compound & space group & system & functional & remark & result \\
\hline
gaseous W(NtBu)2(NMe2) & - & name: bis(tert-butylimido)(dimethylamido)tungsten & G0W0@ωB97X-D3(BJ)//ωB97X-D3(BJ) & not checked against measurements & binding energy of occupied level 7 counted down from the HOMO, degenerate levels counted once 12.0 eV; binding energy of occupied level 8 counted down from the HOMO, degenerate levels counted once 12.3 eV; binding energy of occupied level 9 counted down from the HOMO, degenerate levels counted once 12.7 eV; binding energy of occupied level 10 counted down from the HOMO, degenerate levels counted once 12.9 eV; binding energy of occupied level 11 counted down from the HOMO, degenerate levels counted once 13.3 eV; binding energy of occupied level 12 counted down from the HOMO, degenerate levels counted once 13.7 eV \\
amorphous oxide of In and Zn in the atomic ratio 2:1 & - & Zn atom (bonded to 4 O; 3.39 Å from the defect) at an O vacancy holding one H (charge -1; as H on metal; the missing O was bonded to 4 In; nearest metals In at 1.7 Å, In at 2.4 Å, In at 2.5 Å, In at 2.5 Å and Zn at 2.8 Å) & HSE06 on r2SCAN geometries & such values missed their lab check; a learned potential made the glass; it may ionize in a larger cell; metals trap two of the electrons, and in HSE06 such forms are almost never as stable as charge +1; includes a lasting rearrangement of the glass; the sign means little, as η is near 1 & electric quadrupole interaction constant C_Q(⁶⁷Zn) 10.5 MHz \\
product complex of the gas-phase protolysis TaH2(CH3O)Cp2 + CH3OH → TaH(CH3O)2Cp2 + H2 & - & in the singlet electronic state & r2SCAN-D4//ωB97X-D3(BJ) & not checked against measurements & enthalpy relative to the separated reactants at 298 K -64.5 kJ/mol \\
buckled-dimer Si$_{0.5}$Ge$_{0.5}$(100)p(2×2) surface without adsorbates & - & Cl atom (bonded to Al, and to Si of the surface) of intact adsorbed AlMe2Cl, coverage 0.82 × 10¹⁴ cm⁻² & HSE06 ΔSCF on r2SCAN+rVV10 geometries & its lab check passed, but had no case like this; one random arrangement of the alloy; at best metastable, as a reacted form is lower & Cl 2p3/2 core ionization energy (relative to the vacuum level of the surface with no adsorbate, calibrated using one experimental peak) 204.40 eV \\
cubic elemental silicon & Fd$\bar{3}$m & Te substituting for Si at an undissociated screw dislocation, Burgers vector 1/2⟨110⟩, line along ⟨110⟩, core structure: glide set, reconstructed with a double period, one defect per 15.4 Å of line & HSE06 on r2SCAN geometries & not checked against measurements & thermodynamically stable defect charge state at the core, midgap Fermi level 1 e; most stable charge state in the bulk with the Fermi level at mid-gap 2 e; ε(+1/0) − E$_{VBM}$,bulk at the core 0.65 eV; charge transition level ε(+2/+1) in the bulk, relative to the VBM 0.76 eV; charge transition level ε(+1/0) in the bulk, relative to the VBM 1.02 eV \\
a-InGaZnO (In:Ga:Zn = 2:1:3) & - & O atom (neighbours Ga at 1.93 Å (which has 4 O), Zn at 1.97 Å (4 O), Ga at 2.01 Å (5 O), Zn at 2.19 Å (5 O)), defect-free quenched configuration #2, spectral broadening 1 eV, measured ZnO peak used as the energy calibration standard & LAK with a full core hole on r2SCAN geometries & such values missed their lab check; a learned potential made the glass & oxygen K-edge photoabsorption onset (defined by σ reaching 0.25 Mb) 532.74 eV; centre of gravity of the oxygen K-edge X-ray absorption spectrum over 528–548 eV 538.58 eV; X-ray absorption peak energy E$_p$ (O K edge, 1st of 2 peaks) 534.8 eV; O K-edge NEXAFS peak energy (2nd peak out of 2) 539.5 eV \\
bare (001) surface of monoclinic WO$_3$ & - & etch step CHF3(g) → CHF2 (on 1 O) + F (on 1 W) (CHF3 breaking its C-F bond), simulation cell with a 1.08 nm² cross-section parallel to the surface & transition-state theory on rev-vdW-DF2//r2SCAN+rVV10 & not checked against measurements; a lower path may exist & lg(r/s⁻¹) per free surface site at 25 °C, starting from the gas at a pressure of 1 Torr -20.0; lg(r/s⁻¹) per free surface site at 250 °C, starting from the gas at a pressure of 1 Torr -11.0; lg(r/s⁻¹) per free surface site at 600 °C, starting from the gas at a pressure of 1 Torr -5.9; log10 of the surface reaction rate constant in s⁻¹ at 25 °C, from the adsorbed state -14.6; log10 of the surface reaction rate constant in s⁻¹ at 250 °C, from the adsorbed state -3.3; log10 of the surface reaction rate constant in s⁻¹ at 600 °C, from the adsorbed state 2.8 \\
Al single atom on defective free-standing 1H-WSe$_2$ monolayer with a four-atom vacancy (1 W + 3 neighbouring Se) cut from the upper side & - & saddle-point geometry for through-sheet diffusion & r2SCAN+rVV10 & - & r$_{min}$(Al–Se) 2.68 Å \\
amorphous oxide of In and Zn in the atomic ratio 1:3 & - & H atom (neighbours Zn at 1.62 Å (which has 3 O), Zn at 1.93 Å (4 O), In at 2.22 Å (5 O); nearest O at 2.37 and 2.77 Å) at interstitial H (charge -1; as H on metal; nearest metals Zn at 1.6 Å, Zn at 1.9 Å, In at 2.2 Å, Zn at 3.0 Å and Zn at 3.1 Å) & r²SCAN & such values missed their lab check, which had only other elements; a learned potential made the glass; usually not the lowest form at this charge & ²H C_Q 0.058 MHz; electric-field-gradient (EFG) asymmetry η 0.44 \\
interface-adjacent O vacancy for o-HfO$_2$(100) on a-Al$_2$O$_3$ & - & d = 0.1 Å from interface 2 into the orthorhombic HfO$_2$ layer, nearest neighbours 1 Al, 2 Hf & r²SCAN & one site in one model; the same calculation in HSE06 missed its lab check & ε(+2/0) above the valence band of orthorhombic-phase HfO$_2$ 3.46 eV \\
amorphous InGaZnO4 & - & reaction Ga-O + H2O → Ga-OH + H-O of one molecule with one Ga-O bond, at one 1.84 Å bond picked as typical, with the attacked Ga bonded to 4 O, and the leaving O to 2 Ga and 1 Zn at angles of 118° and 122° to the bond & r2SCAN+rVV10 & a learned potential made the glass; other bonds change too; the attacked bond doesn't fully break; includes a lasting rearrangement of the glass & zero-point energy correction to the transition-state energy relative to the free gas and the empty glass 0.00 eV; ZPE-corrected minus uncorrected reaction energy (both measured from the free gas and the empty glass) 0.11 eV \\
the aqueous cleavage of the Ge-Si bond of GeH(SiH3)(OH)-SiH3 (a cluster model of SiGe) by HF with H3O⁺ & - & 3 further explicit waters, etchant at 1 mol/L, its parts already together, direct path with no adduct & LC-ωPBE-D3(BJ)/SMD//B3LYP-D4 & this method missed its lab check; the change with temperature is unreliable; ωB97M-V's barriers for Ge and SiGe are far above those from measured etch rates & log10(k$_{Eyring}$/s⁻¹) per bond at 80 °C with 1 mol/L pre-associated etchant -12.9 \\
a-InGaZnO (In:Ga:Zn = 3:2:1) & - & O atom (bonded to 4 In; 2.75 Å from the defect) at interstitial H (charge +1; as a hydroxyl; nearest metals Ga at 2.5 Å, In at 2.6 Å, In at 2.8 Å, In at 3.1 Å and In at 3.3 Å) & r²SCAN & such values missed their lab check; a learned potential made the glass & NQCC C_Q for ¹⁷O -2.67 MHz; electric-field-gradient (EFG) asymmetry η 0.45 \\
monoclinic hafnium dioxide & - & Li–Ti complex (Li$_\text{i}$–Ti$_\text{Hf}$), charge -1, spin 1, about C1 symmetry, nucleus: O with 2 Hf at 2.00 to 2.08 Å, 1 Li at 2.07 Å and 1 Ti at 2.19 Å, 2.19 Å from the atom with the most spin & HSE & - & p-projected spin magnetization within the atom's PAW sphere 0.001 electrons \\
cubic diamond (carbon) & - & O–B complex (O$_\text{C}$–B$_\text{C}$), spin-1/2 center with charge -2 and roughly C1 symmetry & HSE & - & summed spin population Σρ(B) 0.00 electrons; summed spin population Σρ(C) 0.88 electrons; summed spin population Σρ(O) 0.12 electrons \\
cubic ordered In$_{0.25}$Al$_{0.75}$As & P$\bar{4}$3m & Br replacing As, ordered compound, μ$_i$ set to the pure elements & r2SCAN with HSE06 band edges & not checked against measurements & defect formation enthalpy with the Fermi energy at midgap 1.35 eV; equilibrium charge state for a mid-gap Fermi level 2 e \\